Computed values

With r2SCAN, we obtain for the (001) facet of Mn3Si (I-4) a γ_surf of 1.8 J/m2.
Calculations on the (11-22) facet of Li3BiS3 (P-31m) with r2SCAN yield a γ_surf of 0.3 J/m2.
With r2SCAN, we obtain for the (010) facet of Ta2Au (Fmmm) a γ_surf of 2.2 J/m2.
With r2SCAN, we obtain for the (10-12) facet of TbZnAl (P63/mmc) a γ_surf of 1.1 J/m2.
With r2SCAN, we obtain for the (001) surface of ScNbSi (P4/nmm) a γ_surf of 1.2 J/m2.
With r2SCAN, we obtain for the (112) facet of DyTaN2 (Pnma) a γ_surf of 1.7 J/m2.
Calculations on the (10-11) facet of D019 Co3Pt with r2SCAN yield a γ_surf of 2.4 J/m2.
Calculations on the (01-15) facet of Zr2GeTe (R3m) with r2SCAN yield a γ_surf of 1.0 J/m2.